When a neutral Sn atom on Si's site in H-covered 4H-SiC(0001) (0.98 nm² cell) is calculated with rev-vdW-DF2//r2SCAN+rVV10 (remark: r2SCAN+rVV10 missed its lab check), the segregation energy from the fifth atomic layer to the top atomic layer (negative if favourable) is -0.64 eV and the segregation energy E_seg in the third atomic layer relative to the fifth (negative if favourable) is -0.15 eV.